Calculated properties

the Sc-Zr-Al compound Sc2ZrAl6 (P6/mmm) was studied in BLYP, where its electronic DOS in a window of about ±0.4 eV centered on the Fermi energy equals 0.385 states/eV per atom.
TiNb2Mo4Al (R-3m) was studied in r²SCAN, where its electronic DOS in a window of about ±0.2 eV centered on the Fermi energy equals 0.900 states/eV per atom.
ordered Ag4Al0.5Ga2.5 (Pm) was studied in r²SCAN, where its volume per atom equals 17.0 Å³/atom.
A neutral W vacancy in WMo5Al2 (P-4m2) (32-atom cell) was studied in r2SCAN+SOC, where its electronic DOS in a window of about ±0.4 eV centered on the Fermi energy equals 0.518 states/eV per atom.
Within PBEsol+D3(BJ)-ATM, the (100) facet of U2SbN2 (I4/mmm) (5.7 Å film) is found to have a surface energy of 2.18 J/m².
The (11-20) surface of ScBN2 (P3m1) (6.1 Å film) was studied in vdW-DF-cx, where its VBM depth below vacuum equals 2.60 eV.
Ni4CuAl5 (P4/mmm) was studied in MACE-MPA-0 (machine-learned potential), where its VRH shear modulus G equals 62.83 GPa, its Young's modulus (Voigt–Reuss–Hill average) equals 166.9 GPa, its C11 equals 203.5 GPa, its C12 equals 141.9 GPa, its C13 equals 145.1 GPa and its C33 equals 189.8 GPa.
Sr2AuCu3As4 (P-4m2) was studied in HISS, where its electronic DOS in a window of about ±0.4 eV centered on the Fermi energy equals 0.266 states/eV per atom.
Experimentally, undoped Cu2ZnGeS4 (stannite, I-42m) has a band gap of 2.25 eV (300 K, direct). Within r²SCAN, Te substituting for Zn in stannite Cu2ZnGeS4 (I-42m) (1 in 5) is found to have a calculated widest DOS gap near the Fermi level E_F of 0.817 eV and a calculated gap between the highest occupied and lowest unoccupied levels of 0.817 eV.
the Pd-Pt-Cu compound Pd2PtCu2 (Pm) was studied in r²SCAN, where its electronic DOS in a window of about ±0.4 eV centered on the Fermi energy equals 0.797 states/eV per atom.
A (100)-oriented slab of CaMgSb2 (calcium magnesium antimonide) (about 9 Å thick ({100} on the underlying tetragonal axes), with Li for the outermost Mg) was studied in PBEsol, where its average nearest-neighbor distance equals 2.909 Å, its geometric thickness (center to center of the outermost atoms) equals 6.814 Å and its first-neighbor distance from a substitutional site to the film's host atoms equals 2.770 Å.
Within PBEsol, the (10-10) facet of Sc-Ir-Ga-Al compound Sc3IrGa2Al3 (P-62m) (11.5 Å film) is found to have a surface energy of 1.78 J/m².
A neutral In vacancy (V_In) (site 3 of 5) in In5Ga2P3As4 (Cm) (42-atom cell, from the pure elements) was studied in r²SCAN (remark: doubtful), where its energy of formation equals 4.25 eV.
Within SevenNet-0 (machine-learned potential), a neutral Co vacancy (V_Co) (8-fold site) in Ti-Co-Al compound Ti2Co4Al3 (P-3m1) (36-atom cell, from the pure elements) is found to have an energy of formation of 1.03 eV.
Within OFR2, Ge incorporated on the As sublattice (Ge_As) (6-fold site) in tungsten diarsenide (C2/m) (1 in 24) (remark: doubtful: it includes the strain energy of another functional's geometry) is found to have a substitution energy E_sub of -0.10 eV.
Within r²SCAN, ordered NaCl0.8Br0.2 (C2/m) is found to have a volume per atom of 22.9 Å³/atom.